monoclinic HfS3 (P21/m, #11) (+3% strain along [100], no Poisson relaxation) was studied in rVV10, where its strain energy per atom equals 5.756 meV atom⁻¹ and its stress along the uniaxial loading direction (positive for tension) equals 2.751 GPa.
Within SevenNet-0 (machine-learned potential), rhombohedral BiLi2CsBr6 (R-3, #148) (-1% (10-10) biaxial strain) is found to have a strain energy per atom of 0.419 meV atom⁻¹ and a half-trace of the in-plane stress tensor (compression negative) of -0.179 GPa.
Within DFT (r2SCAN), orthorhombic AlGa6AsSb6 (Imm2, #44) (uniaxial [100] strain of -1%) is found to have a strain energy per atom of 0.830 meV atom⁻¹ and a stress along the uniaxial loading direction (positive for tension) of -0.959 GPa.
α-AgGaO2 (R-3m) (-2% biaxial strain in the (0001) plane) was studied in LAK, where its strain energy per atom equals 10.57 meV atom⁻¹ and its half-trace of the in-plane stress tensor (compression negative) equals -6.448 GPa.
Within DFT (LDA), Sc2S2Se (Immm) (+2% uniaxial strain along [001], other dimensions held) is found to have a strain energy per atom of 1.898 meV atom⁻¹ and a stress along the uniaxial loading direction (positive for tension) of 1.547 GPa.
Within hybrid DFT (HSE06), Si (Ia-3) (+1% biaxial strain in the (111) plane) is found to have a strain energy per atom of 2.320 meV atom⁻¹ and a half-trace of the in-plane stress tensor (compression negative) of 2.098 GPa.
triclinic Hg2Cd4S4TeSe (P1, #1) (+4.5% (001) biaxial strain) was studied in DFT (r2SCAN), where its strain energy per atom equals 28.04 meV atom⁻¹ and its half-trace of the in-plane stress tensor (compression negative) equals 3.580 GPa.
Sr2SnI6 (C2/m) (+3% biaxial strain in the (001) plane) was studied in r2SCAN+D3(BJ), where its strain energy per atom equals 5.055 meV atom⁻¹ and its half-trace of the in-plane stress tensor (compression negative) equals 0.572 GPa.